Computed values

r2SCAN meta-GGA predicts that a dilute Co solute in MnP-type PdSi (space group Pnma) (remark: it replaces Pd; with a chemical potential of -1.02 eV for the replaced atom) has an enthalpy of dissolution of the solute from its elemental form of -0.69 eV.
r2SCAN meta-GGA predicts that Ca in dilute solid solution in NiGe2 (space group Cmce, orthorhombic) (remark: it replaces Ge; with a chemical potential of 0.0 eV for the replaced atom) has an enthalpy of dissolution of the solute from its elemental form of -0.64 eV.
r2SCAN meta-GGA gives a dilute Ti solute in B2 NiAl (space group Pm-3m) (remark: it replaces Al; with a chemical potential of -1.14 eV for the replaced atom) an enthalpy of dissolution of the solute from its elemental form of -0.79 eV.
r2SCAN meta-GGA predicts that a dilute Mn solute in Nb5Te4 (space group I4/m) (remark: it replaces Nb; with a chemical potential of 0.0 eV for the replaced atom) has an enthalpy of dissolution of the solute from its elemental form of 0.05 eV.
r2SCAN meta-GGA predicts that Se in dilute solid solution in V3GeN (space group Cmcm, orthorhombic) (remark: it replaces Ge; with a chemical potential of -0.23 eV for the replaced atom) has an enthalpy of dissolution of the solute from its elemental form of 0.01 eV.
r2SCAN meta-GGA gives Y in dilute solid solution in orthorhombic Ag3Sn (remark: it replaces Ag; with a chemical potential of 0.0 eV for the replaced atom) an enthalpy of dissolution of the solute from its elemental form of -1.01 eV.
r2SCAN meta-GGA predicts that a dilute As solute in B20 CoSi (space group P213) (remark: it replaces Si; with a chemical potential of -0.96 eV for the replaced atom) has an enthalpy of dissolution of the solute from its elemental form of 0.64 eV.
r2SCAN meta-GGA gives Sn in dilute solid solution in Mn2CoAl (space group F-43m, cubic) (remark: it replaces Al; with a chemical potential of -0.56 eV for the replaced atom) an enthalpy of dissolution of the solute from its elemental form of 0.80 eV.
r2SCAN meta-GGA predicts that dilute O incorporated on the S sublattice (O_{S}) in Ni2Ta9S6 (space group P-62m, hexagonal) (remark: with a chemical potential of -2.06 eV for the replaced atom) has an enthalpy of dissolution of the solute from its elemental form of -3.53 eV.
r2SCAN meta-GGA gives La in dilute solid solution in YNi2Ge2 (space group I4/mmm, tetragonal) (remark: it replaces Y; with a chemical potential of -2.53 eV for the replaced atom) an enthalpy of dissolution of the solute from its elemental form of -2.33 eV.
r2SCAN meta-GGA gives a dilute Cu solute in zeta-Mn2N (space group Pbcn) (remark: it replaces Mn; with a chemical potential of -0.04 eV for the replaced atom) an enthalpy of dissolution of the solute from its elemental form of 1.19 eV.
r2SCAN meta-GGA gives Zn in dilute solid solution in body-centered cubic Mo (remark: it replaces Mo) an enthalpy of dissolution of the solute from its elemental form of 0.48 eV, a solution enthalpy at the solid solubility limit of 0.59 eV, a change in volume on solute incorporation of -1.8 Å³ per solute atom and a strongest solute–vacancy binding energy among neighboring sites of 0.16 eV.
r2SCAN meta-GGA predicts that dilute B incorporated on the N sublattice (B_{N}) in ordered Hf0.25Ti0.75N (space group Pm-3m, cubic) (remark: with a chemical potential of -2.92 eV for the replaced atom) has an enthalpy of dissolution of the solute from its elemental form of -0.81 eV.
r2SCAN meta-GGA predicts that a dilute Al solute in TaMoN (space group P4/nmm) (remark: it replaces Ta; with a chemical potential of -1.63 eV for the replaced atom) has an enthalpy of dissolution of the solute from its elemental form of -0.52 eV.
r2SCAN meta-GGA predicts that As in dilute solid solution in CeZn3 (space group Pnma, orthorhombic) (remark: it replaces Zn; with a chemical potential of -0.3 eV for the replaced atom) has an enthalpy of dissolution of the solute from its elemental form of -1.89 eV.
r2SCAN meta-GGA predicts that Hf in dilute solid solution in α-FeSi2 (remark: it replaces Si; with a chemical potential of -0.09 eV for the replaced atom) has an enthalpy of dissolution of the solute from its elemental form of 0.85 eV.
r2SCAN meta-GGA predicts that Ta in dilute solid solution in tetragonal WSi2 (space group I4/mmm, tetragonal) (remark: it replaces W; with a chemical potential of -0.94 eV for the replaced atom) has an enthalpy of dissolution of the solute from its elemental form of -1.10 eV.
r2SCAN meta-GGA predicts that Ge in dilute solid solution in tetragonal Pt2Si (remark: it replaces Si; with a chemical potential of -1.88 eV for the replaced atom) has an enthalpy of dissolution of the solute from its elemental form of -0.81 eV.
r2SCAN meta-GGA predicts that Rh in dilute solid solution in Co2Si (space group Pnma, orthorhombic) (remark: it replaces Co; with a chemical potential of 0.0 eV for the replaced atom) has an enthalpy of dissolution of the solute from its elemental form of -0.39 eV.
r2SCAN meta-GGA gives a dilute Sn solute in LaNi2Al3 (space group Cmcm) (remark: it replaces Al; with a chemical potential of -0.96 eV for the replaced atom) an enthalpy of dissolution of the solute from its elemental form of -0.54 eV.
r2SCAN meta-GGA gives Mn in dilute solid solution in LaAsS (space group Pnma, orthorhombic) (remark: it replaces La; with a chemical potential of -4.53 eV for the replaced atom) an enthalpy of dissolution of the solute from its elemental form of 0.71 eV.
r2SCAN meta-GGA gives Ag in dilute solid solution in Ta (space group Im-3m, cubic) (remark: it replaces Ta) an enthalpy of dissolution of the solute from its elemental form of 0.82 eV, a solution enthalpy at the solid solubility limit of 0.82 eV, a change in volume on solute incorporation of -1.4 Å³ per solute atom and a strongest solute–vacancy binding energy among neighboring sites of 0.34 eV.
r2SCAN meta-GGA predicts that a dilute Fe solute in Y7Rh3 (space group P63mc) (remark: it replaces Rh; with a chemical potential of -1.79 eV for the replaced atom) has an enthalpy of dissolution of the solute from its elemental form of 0.90 eV.
r2SCAN meta-GGA gives Al in dilute solid solution in ScCo3C (space group Pm-3m, cubic) (remark: it replaces Sc; with a chemical potential of -0.83 eV for the replaced atom) an enthalpy of dissolution of the solute from its elemental form of -0.38 eV.